{"formula": "cubic zinc peroxide", "case": "+1% biaxial strain in the (110) plane", "xc": "r2SCAN+D4", "ΔE vs. the undeformed cell [meV per atom]": 1.645, "average in-plane normal stress (+ tensile, − compressive) [GPa]": 2.737}
{"formula": "zinc aluminate spinel", "sg": "Fd-3m", "case": "-2.25% uniaxial strain along [111]", "xc": "mBEEF", "ΔE vs. the undeformed cell [meV per atom]": 5.689, "uniaxial tensile stress (negative in compression) [GPa]": -8.538}